## monoclinic zirconium(IV) oxide [#14], silicon-for-zirconium substitution paired with a titanium-for-zirconium substitution, charge -1, spin 1/2, about C1 symmetry, nucleus: Zr with 7 O at 2.06 to 2.29 Å, 3.34 Å from the atom with the most spin
r2SCAN on HSE06 geometries results
remark: hardly checked against measurements for such a metal; the isotropic part is numerically unsure by about 3 MHz; the isotropic part lacks core polarization; in a test radical the isotropic part was over 25% off the all-electron value
isotropic hyperfine parameter a for zirconium-91: -4.09 MHz